Computed values

We ran r2SCAN on HSE06 geometries on W_Hf in o-HfO2 (Pca2_1) (0 charge state, S = 1, near-C1 symmetry) (remark: the electron may be partly the host's own) and found that its total spin population on the Hf atoms is 0.08 electrons, its total spin population on the O atoms is 0.43 electrons and its total spin population on the W atoms is 1.49 electrons.
We ran PBEsol on HSE06 geometries on Mg on Hf's site next to Ta on Hf's site in HfZrO4 (Pc) (polar orthorhombic phase, Hf and Zr in alternate (001) planes, charge 0, spin 1/2, about C1 symmetry) and found that its total spin population on the Hf atoms is -0.01 electrons, its total spin population on the Mg atoms is 0.00 electrons, its total spin population on the O atoms is 1.03 electrons, its total spin population on the Ta atoms is 0.00 electrons and its total spin population on the Zr atoms is -0.02 electrons.